First-principles data

BaIn₂Se (space group P4/mmm) by r2SCAN+rVV10 → magnetic moment 0.00 μB per atom
AcNiGe₂Si (space group I4mm), compare: mixture by BEEF-vdW against the same mixture → energy in BEEF-vdW above the mixture of its competing phases -1 meV per atom